Calculated properties

Q: What does LDA give for Zn2CaCs2S4 [C2/m, No. 12]?
A: The formation energy is -1.56 eV per atom.

Q: What does MACE-MPA-0 (machine-learned potential) give for AlInCu2O4 [P2/m, No. 10]?
A: The formation energy is -1.68 eV per atom.

Task: estimate the LDA result for Ti2ZrHfO8 [P-42m, No. 111] (remark: doubtful: it includes the strain energy of another functional's geometry).
Answer: formation energy -3.74 eV per atom

Task: estimate the PBEsol result for BaPbSc4O8 [Pm].
Answer: formation energy -3.00 eV per atom

Q: What does r²SCAN give for VTi2Zr [P4/mmm, No. 123]?
A: The formation energy is 0.09 eV per atom.

Q: What does rev-vdW-DF2 give for Cd2GeSe4 [I-4, No. 82] (remark: doubtful: it includes the strain energy of another functional's geometry)?
A: The formation energy is -0.42 eV per atom.

Q: What does WC give for Zn5CdSnO8 [Immm] (remark: doubtful: it includes the strain energy of another functional's geometry)?
A: The formation energy is -1.31 eV per atom.

Task: estimate the TM result for AgMo [Pmma, No. 51].
Answer: formation energy 0.50 eV per atom

Q: What does LDA give for Sn2SeTe [Pmn21, No. 31] (remark: doubtful: it includes the strain energy of another functional's geometry)?
A: The formation energy is -0.30 eV per atom.

Q: What does HSE06 give for Ag2CsRbTe2 [P-3m1, No. 164]?
A: The formation energy is -0.78 eV per atom.

Q: What does BEEF-vdW give for antiperovskite AlYb3C?
A: The formation energy is 0.13 eV per atom.

Q: What does LDA give for CuCoNiIr [P3m1, No. 156]?
A: The formation energy is 0.11 eV per atom.

Task: estimate the rMS-RPBEl result for AlW4Ta5 [P4/mmm, No. 123].
Answer: formation energy -0.11 eV per atom

Task: estimate the PBEsol result for PdNb5TiTa [Immm, No. 71].
Answer: formation energy -0.06 eV per atom

Task: estimate the HSE06 result for Cs4HClBr2 [P2/m, No. 10] (remark: doubtful: it includes the strain energy of another functional's geometry).
Answer: formation energy -1.53 eV per atom

In the lab, RuSi2 (phase not stated) shows a formation enthalpy of -16 kcal/mol (298 K).
Q: What does LDA give for RuSi2 [Immm]?
A: The formation energy is -0.41 eV per atom.